Calculated properties

Crystal	Case	Functional	Remark	Result
layered hexagonal (held flat) Al0.75Sc0.25N with Zn on 4.17% of the cation sites and Zr on 4.17% of the cation sites	stress-free, one quasi-random Al32Sc12Zr2Zn2N48 cell	r2SCAN meta-GGA	not checked against measurements	relative energy with respect to the wurtzite phase 106.8 meV per formula unit
amorphous oxide of Ga and Zn in the atomic ratio 5:1	O atom (bonded to 3 Ga; 2.73 Å from the defect) at an O vacancy (charge +2; the missing O was bonded to 3 Ga; nearest metals Ga at 1.8 Å, Ga at 1.9 Å, Ga at 2.6 Å, Ga at 3.2 Å and Ga at 3.3 Å)	r2SCAN meta-GGA	not checked against measurements; a learned potential made the glass; includes a lasting rearrangement of the glass; without the cell's charged background, about 0.2 eV higher per unit of positive charge; with the core hole its sign may differ	O 1s XPS binding energy shift (initial-state approximation) referenced to the mean of all O sites in the defect-free film 0.83 eV; initial-state chemical shift of the O 1s XPS binding energy from the same atom's defect-free value 0.43 eV